r²SCAN gives FeScGaAlN4 (Pc) a calculated band gap of 1.79 eV.